Calculated properties

Calculations on LaPd2Al (space group P63/mmc) with DFT-r2SCAN yield a bulk modulus of 90 GPa.
With DFT-r2SCAN, we obtain for Pt5SiSb (space group P4/mmm) a bulk modulus of 210 GPa.
With DFT-r2SCAN, we obtain for Fe2NbIn (space group P4/mmm) a bulk modulus of 134 GPa.
With DFT-r2SCAN, we obtain for Sc5Ru6Si (space group Immm) a bulk modulus of 167 GPa.
Calculations on La3Zn3SbSi2O14 (space group P321) with DFT-r2SCAN yield a bulk modulus of 120 GPa.
Calculations on ordered GaAs0.875P0.125 (space group F-43m) with DFT-r2SCAN yield a bulk modulus of 74 GPa.
With DFT-r2SCAN, we obtain for TiTaB3 (space group Cmcm) a bulk modulus of 279 GPa.
Calculations on Mg6ZnSn (space group P4/mmm) with DFT-r2SCAN yield a bulk modulus of 47 GPa.
With DFT-r2SCAN, we obtain for TiIr2Al8 (space group Immm) a bulk modulus of 142 GPa.
Calculations on NiS2O6F2 (space group P-3) with r2SCAN+U+rVV10 yield a bulk modulus of 26 GPa.
With DFT-r2SCAN, we obtain for YSeS (space group P2_1/c) a bulk modulus of 78 GPa.
Calculations on SrRhZn3 (space group P4/nmm) with DFT-r2SCAN yield a bulk modulus of 62 GPa.
Calculations on Sr4BiO7 (space group P2_1) with DFT-r2SCAN yield a bulk modulus of 87 GPa.
With DFT-r2SCAN, we obtain for TiNb2Mo6 (space group P-1) a bulk modulus of 229 GPa.
With r2SCAN+U, we obtain for MnRh2O4 (space group Fd-3m) a bulk modulus of 189 GPa.
With DFT-r2SCAN, we obtain for Au4GaSb (space group P-1) a bulk modulus of 90 GPa.
With DFT-r2SCAN, we obtain for MoPt2Au (space group P4/mmm) a bulk modulus of 227 GPa.
Calculations on Sc3InS (space group Pm-3m) with DFT-r2SCAN yield a bulk modulus of 81 GPa.
Calculations on MoPd3Cu2 (space group P4/mmm) with DFT-r2SCAN yield a bulk modulus of 196 GPa.
With DFT-r2SCAN, we obtain for HfNi5Ge (space group P4/mmm) a bulk modulus of 182 GPa.
Calculations on In2Sn2Se5 (space group C2/m) with r2SCAN+rVV10 yield a bulk modulus of 28 GPa.
With DFT-r2SCAN, we obtain for Pb2(CO3)Br2 (space group P4/mbm) a bulk modulus of 42 GPa.
Calculations on RuIrCuSi (space group F-43m) with DFT-r2SCAN yield a bulk modulus of 277 GPa.
Calculations on Y3Ag5Al6 (space group Immm) with DFT-r2SCAN yield a bulk modulus of 90 GPa.